Simulation summary

| Compound | System | Functional | Remark | Soft-mode wavenumber along a [cm⁻¹] | Soft-mode frequency along the b axis [cm⁻¹] | Soft phonon frequency for polarization along c [cm⁻¹] | Ratio of the soft-mode dielectric strength to the ionic permittivity along a | Soft-mode fraction of the ionic dielectric constant along b | Soft-mode share of the c-axis lattice permittivity |
|---|---|---|---|---|---|---|---|---|---|
| rock-salt MgO with 2 Be for Mg in 16 formula units | one quasi-random cell, (001) film at -2% biaxial strain, space group P1, pseudocubic axes a ≤ b | LDA | the same calculation in r2SCAN+rVV10 missed its lab check; r2SCAN+rVV10 missed a lab check of how strain shifts anatase's soft mode | 519 | 199 | 381 | 0.09 | 0.10 | 0.14 |
| Ruddlesden-Popper phase Sr₄Ti₃O₁₀ | (001) film at +3% biaxial strain, space group Aea2, the ideal Ruddlesden-Popper cell's axes a ≤ b | LDA | the same calculation in r2SCAN+rVV10 missed its lab check; the Ruddlesden-Popper cell can't hold tilts that may lower it; the cell is polar, so this may be a frozen ferroelectric's response; r2SCAN+rVV10 missed a lab check of how strain shifts anatase's soft mode | 136 | 136 | 180 | 0.15 | 0.15 | 0.21 |
| TiO₂ (anatase, 8 f.u.) with Pb on 1 of the Ti sites and 2 H in interstitial positions | lowest arrangement found, stress-free, space group P2, the ideal anatase cell's axes a ≤ b | PBEsol | the same calculation in r2SCAN+rVV10 missed its lab check | 235 | 235 | 250 | 0.12 | 0.12 | 0.20 |
| rutile TiO2 | (100) film clamped to the lattice of IrO2, space group Pnn2, the ideal rutile cell's axes | PBEsol | the same calculation in r2SCAN+rVV10 missed its lab check; the cell is polar, so this may be a frozen ferroelectric's response; r2SCAN+rVV10 missed a lab check of how strain shifts anatase's soft mode; undoped rutile TiO2 comes out much too soft | 175 | 177 | 264 | 0.77 | 0.75 | 0.91 |
| superlattice built from repeated rutile TiO₂/ZrO₂ (100) bilayers | 2 and 1 cation planes in turn, stress-free, space group Pnn2, the ideal rutile cell's axes | PBEsol | the same calculation in r2SCAN+rVV10 missed its lab check; the rutile cell can't hold a distortion that may lower it; the cell is polar, so this may be a frozen ferroelectric's response; undoped rutile TiO2 comes out much too soft | 168 | 160 | 246 | 0.36 | 0.27 | 0.61 |
| rutile-structured TiO₂ with 2 aluminum substituted for titanium and 1 missing oxygen atom per 16 formula units | lowest arrangement found, (110) film at 0% biaxial strain, space group Cm, the ideal rutile cell's axes a ≤ b | PBEsol | the same calculation in r2SCAN+rVV10 missed its lab check; functionals disagree on whether it's polar; for one orientation of the dopants; the cell is polar, so this may be a frozen ferroelectric's response; r2SCAN+rVV10 missed a lab check of how strain shifts anatase's soft mode; undoped rutile TiO2 comes out much too soft | 65 | 65 | 65 | 0.24 | 0.24 | 0.43 |
| superlattice built from repeated rutile TiO₂/ZrO₂ (100) bilayers | 3 and 1 cation planes in turn, stress-free, space group P2, the ideal rutile cell's axes | LDA | the same calculation in r2SCAN+rVV10 missed its lab check; the cell is polar, so this may be a frozen ferroelectric's response; undoped rutile TiO2 comes out much too soft | 149 | 149 | 99 | 0.26 | 0.40 | 0.34 |
| rutile TiO₂ with 3 Ti replaced by Sn in a supercell of 8 formula units | one quasi-random cell, stress-free, space group Imm2, the ideal rutile cell's axes a ≤ b | LDA | the same calculation in r2SCAN+rVV10 missed its lab check; functionals give different space groups; the cell is polar, so this may be a frozen ferroelectric's response; undoped rutile TiO2 comes out much too soft | 87 | 87 | 297 | 0.19 | 0.19 | 0.64 |
| anatase TiO₂ supercell of 16 formula units containing 3 substitutional Ga (Ti site) and 1 interstitial Ga | lowest arrangement found, stress-free, space group P1, the ideal anatase cell's axes a ≤ b | LDA | the same calculation in r2SCAN+rVV10 missed its lab check | 256 | 242 | 311 | 0.37 | 0.17 | 0.15 |
| rutile-phase TiO₂ | (111) film at +3% biaxial strain, space group Cc, the ideal rutile cell's axes a ≤ b | r²SCAN+rVV10 | this method missed its lab check; functionals disagree on how polar it is; the cell is polar, so this may be a frozen ferroelectric's response; r2SCAN+rVV10 missed a lab check of how strain shifts anatase's soft mode; undoped rutile TiO2 comes out much too soft | 99 | 99 | 76 | 0.20 | 0.20 | 0.39 |
| Hf-doped SrTiO₃ perovskite (1 Hf replacing Ti per 4 f.u.) | (001) film clamped to the lattice of SrMoO3, space group P1, pseudocubic axes a ≤ b | LDA | the same calculation in r2SCAN+rVV10 missed its lab check; for one orientation of the dopants; the cell is polar, so this may be a frozen ferroelectric's response; r2SCAN+rVV10 missed a lab check of how strain shifts anatase's soft mode; omits the quantum motion that keeps real SrTiO3 non-polar | 89 | 29 | 207 | 0.12 | 0.17 | 0.27 |
| anatase TiO2 with 6 Sn for Ti in 8 formula units | one quasi-random cell, stress-free, space group C2/m, the ideal anatase cell's axes a ≤ b | r²SCAN+rVV10 | this method missed its lab check | 259 | 264 | 425 | 0.23 | 0.46 | 0.65 |
| Zr-alloyed anatase TiO₂ with 1 Zr on the Ti sublattice per 8 formula units | (001) film at -2% biaxial strain, space group P1, the ideal anatase cell's axes a ≤ b | r²SCAN+rVV10 | this method missed its lab check; r2SCAN+rVV10 missed a lab check of how strain shifts anatase's soft mode | 263 | 263 | 297 | 0.38 | 0.12 | 0.43 |
| anatase cell of 12 TiO₂ units in which aluminum replaces 4 of the titanium atoms and 2 oxygen atoms are missing | one quasi-random cell, stress-free, space group P1, the ideal anatase cell's axes a ≤ b | PBEsol | the same calculation in r2SCAN+rVV10 missed its lab check | 618 | 315 | 315 | 0.09 | 0.15 | 0.09 |
| Ruddlesden-Popper phase Sr₄Hf₃O₁₀ | stress-free, space group P21/c, the ideal Ruddlesden-Popper cell's axes a ≤ b | PBEsol | the same calculation in r2SCAN+rVV10 missed its lab check; the Ruddlesden-Popper cell can't hold tilts that may lower it | 175 | 175 | 143 | 0.14 | 0.14 | 0.17 |
| Ruddlesden-Popper phase Ca₂TiO₄ | (001) film at 0% biaxial strain, space group Pbca, the ideal Ruddlesden-Popper cell's axes a ≤ b | PBEsol | the same calculation in r2SCAN+rVV10 missed its lab check; r2SCAN+rVV10 missed a lab check of how strain shifts anatase's soft mode | 115 | 115 | 262 | 0.34 | 0.34 | 0.14 |